First-principles data

TASK run on O vacancy with added H near the amorphous HfO₂/amorphous SiO₂ interface (model 2), depth in a-HfO₂ = 0.3 Å, relative to interface 1 (remark: one site in one model; a metastable level in HSE06; the glass itself may hold the carrier; the same calculation in HSE06 missed its lab check) finished: transition level above valence band of amorphous HfO2 (+1/0) = 4.59 eV